## ZnSiO₃ (space group No. 63)
RPA@r²SCAN results
heat of formation: -2.28 eV per atom
experiment: ZnSiO3 (phase not stated): formation enthalpy -1260 kJ/mol (298 K)